First-principles data

With rSCAN, we obtain for hexagonal Ag2In [P63/mmc] (at 2.5 GPa) a density of states within about 0.2 eV of the Fermi energy of 0.229 states/eV per atom.